Calculated properties

harmonic transition-state theory on r2SCAN+rVV10//rev-vdW-DF2 run on decomposition of surface-bound MoOCl4 to surface-bound MoCl4 and O on Mo(110) already carrying 10.7 O adatoms per nm², supercell area of 1.12 nm² (remark: the same calculation in rev-vdW-DF2 missed its lab check on clean surfaces' barriers; the layer has a lower arrangement that the search missed; the barrier may be far too high, as the path may not begin at the reactant's lowest pose; the layer rearranges into a higher form than its reference, and a lower one may exist; may be too fast, as any rise to the separated fragments isn't counted) finished: log10 of the unblocked reaction probability per gas-surface encounter at 300 °C (no blocking by the layer) = 0.0
harmonic transition-state theory on rev-vdW-DF2 run on the reaction NH3* → NH2* + H* on Ru(0001) precovered with 1.3 chd per nm², 1.59 nm² cell, chd: 1,3-cyclohexadiene (remark: this method missed its lab check on clean surfaces' barriers; the search may have missed a lower arrangement of the layer; any barrier to entering the layer is left out) finished: log10 of the unblocked reaction probability per gas-surface encounter at 300 °C (no blocking by the layer) = -3.1